Simulation summary

* SnSe2 (tin selenide), atomically thin sheet, fixed SnS2 cell: GGA-PBE EA 5.23 eV